BEEF-vdW (VASP, free layers: 2, layers: 4) gives oxygen on Fe(110) at +3% strain an energy of adsorption of oxygen at 1/4 ML surface coverage of -3.20 eV, a ΔE$_{ads}$(O, 1/4 → 1/2 ML) of -2.25 eV, a differential E$_{ad}$ of O (θ from 1/2 to 1 ML) of -1.41 eV and a ν$_⊥$(O) at 1/4 ML of 447 1/cm.
PET-MAD (a learned potential) predicts that Bi hopping along Si³⁺-O-Si⁴⁺ at a Si(110)/SiO2 interface, model C (across 5: Si-O-Si 132°) has a hop reaction energy (E$_{FS}$ − E$_{IS}$) of 0.372 eV and a migration energy barrier of 0.718 eV.
r²SCAN predicts that a Σ3 (112) twin boundary in molybdenum with oxygen replacing the host atom at one spacious site per 2 boundary unit cells has an E$_{seg}$ per defect of -0.267 eV and an excess free volume of 0.616 Å.
a tunnelling model on r2SCAN (VASP, relaxed) gives Sb_Si at the a-Ti$_{0.62}$Si$_{0.38}$/Si contact (plane 3, site 2, 4 Si neighbours, sample 2) a log₁₀ of contact resistivity ρ$_c$ in Ω-cm² of -9.40.
HSE06 (our DFT code, free layers: 2, k points: 12, layers: 4, vacuum ang: 18) predicts that oxygen on Au(111) at +2% strain has an energy of adsorption of oxygen at 1/4 ML surface coverage of 0.243 eV and a work function shift at 1/4 ML coverage of 0.77 eV.
r2SCAN (VASP, on a learned potential's structure) predicts that Na hopping along O-Si⁴⁺-O in amorphous SiO2, model D (around 18: Si-O-Si 116° and 148°) has an E$_f$ (relative to the atom in c-Si) of -1.49 eV and a migration energy barrier of 3.74 eV.
PET-MAD (a learned potential) predicts that the elementary P diffusion step along the O–Si⁴⁺–O linkage around site 5 (θ(Si–O–Si) = 129°, 154°) at the model C Si(110)–SiO$_2$ interface has an E$_f$ (relative to the atom in c-Si) of 4.07 eV and a hop reaction energy (E$_{FS}$ − E$_{IS}$) of -0.390 eV.
PET-MAD (a learned potential) predicts that oxygen on a monolayer of Cr on V on Cr(110) at +1% strain has an energy of adsorption of oxygen at 1/4 ML surface coverage of -5.88 eV, a ΔE$_{ads}$(O, 1/4 → 1/2 ML) of -4.82 eV, a differential E$_{ad}$ of O (θ from 1/2 to 1 ML) of -3.99 eV and a ν$_⊥$(O) at 1/4 ML of 503 1/cm.